First-principles data

(110) Cu$_{3}$Ni$_{2}$ surface (I4/mmm), film 5.3 angstroms in thickness; SevenNet-l3i5 (machine-learned potential); γ$_{surf}$: 1.71 J m-2
(11$\bar{2}$0) ZnSiCS surface (R3m), film 9.9 angstroms in thickness; PET-OMat-S (machine-learned potential); γ$_{surf}$: 0.66 J m-2
(010) AlGaN$_{2}$ surface (Cm), film 4.8 angstroms in thickness; PBE+D3 (remark: doubtful: it includes the strain energy of another functional's geometry); γ$_{surf}$: 2.43 J m-2
(001) tetragonal γ-AlLiO$_{2}$ surface, film 4.7 angstroms in thickness; DFT (PBE) (remark: doubtful: it includes the strain energy of another functional's geometry); γ$_{surf}$: 1.65 J m-2
(001) MoW$_{2}$Si$_{6}$ surface (C222), film 13.3 angstroms in thickness; DFT-LDA (remark: doubtful: it includes the strain energy of another functional's geometry); γ$_{surf}$: 2.42 J m-2
(001) TiN surface, film 14.9 angstroms in thickness; rev-vdW-DF2 (remark: doubtful: it includes the strain energy of another functional's geometry); γ$_{surf}$: 1.72 J m-2
(001) SnZnO$_{3}$ surface (C2/m), film 17.7 angstroms in thickness; PBE+D3(BJ) (remark: doubtful: it includes the strain energy of another functional's geometry); γ$_{surf}$: 0.95 J m-2
Pb2CGe (R3m), (11-20) surface, 6.1 Å film; DFT (PBEsol) (remark: doubtful: the cells may differ in a second way, such as a distortion that only some of them made, so their differences needn't come from the stated change); γ$_{surf}$: -0.14 J m-2
(100) PdCoGe$_{2}$ surface (Pmn2$_{1}$), film 6.8 angstroms in thickness; DFT (r2SCAN) (remark: doubtful: it includes the strain energy of another functional's geometry); γ$_{surf}$: 1.55 J m-2
(010) Ru$_{2}$PSb surface (Pmn2$_{1}$), film 19.4 angstroms in thickness; r2SCAN+SOC (remark: doubtful: it includes the strain energy of another functional's geometry); γ$_{surf}$: 1.49 J m-2
(11$\bar{2}$0) NbZrN$_{2}$ surface (P$\bar{6}$m2), film 4.6 angstroms in thickness; DFT (PBEsol); γ$_{surf}$: 2.67 J m-2
(010) NbTiSi$_{2}$ surface (Immm), film 9.1 angstroms in thickness; LDA (VWN) (remark: doubtful: it includes the strain energy of another functional's geometry); γ$_{surf}$: 1.59 J m-2
(110) AlGaTa$_{2}$ surface (Pmmm), film 9.3 angstroms in thickness; SevenNet-0 (machine-learned potential); γ$_{surf}$: 1.63 J m-2
(100) V$_{3}$B$_{2}$ surface (P4/mbm), film 8.6 angstroms in thickness; DFT (r2SCAN) (remark: doubtful: it includes the strain energy of another functional's geometry); γ$_{surf}$: 4.14 J m-2
(001) ZnS surface (P4$_{2}$/mnm), film 11.4 angstroms in thickness; DFT (PBE) (remark: doubtful: it includes the strain energy of another functional's geometry); γ$_{surf}$: 0.54 J m-2
(11$\bar{2}$0) Ga$_{2}$InAs$_{3}$ surface (P3m1), film 4.1 angstroms in thickness; DFT (PBEsol); γ$_{surf}$: 0.50 J m-2
(10$\bar{1}$0) hexagonal close-packed Pd surface, film 18.8 angstroms in thickness; PW91 (remark: doubtful: it includes the strain energy of another functional's geometry); γ$_{surf}$: 1.37 J m-2 [observed: Pd (fcc, Fm-3m): mean surface energy = 2.1 J/m²]
(110) ScNaCs$_{2}$I$_{6}$ surface (Fm$\bar{3}$m), film 12.6 angstroms in thickness; MACE-MPA-0 (machine-learned potential); γ$_{surf}$: 0.10 J m-2
(110) Al$_{3}$NiRu surface (I4mm), film 6.5 angstroms in thickness; DFT (PBE); γ$_{surf}$: 1.54 J m-2
(11$\bar{2}$0) CuIr surface (P$\bar{6}$m2), film 5.3 angstroms in thickness; DFT (PBE) (remark: doubtful: it includes the strain energy of another functional's geometry); γ$_{surf}$: 2.19 J m-2
(100) orthorhombic ZnGeN$_{2}$ surface (Pna2$_{1}$), film 13.5 angstroms in thickness; MACE-MPA-0 (machine-learned potential); γ$_{surf}$: 1.51 J m-2
(100) PdCs$_{2}$I$_{6}$ surface (I4/mmm), film 13.8 angstroms in thickness; DFT (PBE); γ$_{surf}$: 0.09 J m-2
(11$\bar{2}$0) ZnSiN$_{2}$ surface (R3m), film 6.1 angstroms in thickness; PBE+D3(BJ) (remark: doubtful: it includes the strain energy of another functional's geometry); γ$_{surf}$: 1.48 J m-2
Sc4InN5 (C2/m), (100) surface, 13.8 Å film; DFT (r2SCAN); γ$_{surf}$: 3.44 J m-2
(11$\bar{2}$0) WTaN$_{2}$ surface (P$\bar{6}$m2), film 7.2 angstroms in thickness; DFT (PBEsol); γ$_{surf}$: 2.49 J m-2
(100) AlCoRu surface (I4mm), film 5.7 angstroms in thickness; MACE-MPA-0 (machine-learned potential); γ$_{surf}$: 2.33 J m-2
(110) cubic GaN surface, film 6.4 angstroms in thickness; DFT-LDA; γ$_{surf}$: 2.12 J m-2
SiGe2N4 (P21/m), (010) surface, 6.0 Å film; WC (remark: doubtful: it includes the strain energy of another functional's geometry); γ$_{surf}$: 2.26 J m-2
(10$\bar{1}$0) SnLi$_{2}$F$_{6}$ surface (P$\bar{3}$1m), film 8.7 angstroms in thickness; DFT (PBEsol) (remark: doubtful: it includes the strain energy of another functional's geometry); γ$_{surf}$: 0.29 J m-2
(11$\bar{2}$0) Cd$_{2}$MgS$_{2}$Se surface (P3m1), film 4.2 angstroms in thickness; DFT (PBE); γ$_{surf}$: 0.31 J m-2
(001) alpha-cristobalite SiO$_{2}$ surface, film 12.0 angstroms in thickness; BKS (force field); γ$_{surf}$: 3.12 J m-2 [observed: SiO2 (amorphous, fused silica): mean surface energy = 0.3 J/m² (approximate, solid-vapour)]
(100) FeB-type TiSi surface, film 9.8 angstroms in thickness; DFT (PBEsol) (remark: doubtful: it includes the strain energy of another functional's geometry); γ$_{surf}$: 2.54 J m-2